Computed values

C11H24Cl6In2Te2 in P-1 by r2SCAN+D3(BJ) => electron band mass 1.71 mₑ
CrRh2S4 in Fd-3m by PBEsol => density of states within about 0.4 eV of the Fermi energy 0.616 states/eV per atom, largest atomic spin magnetic moment 2.582 μ_B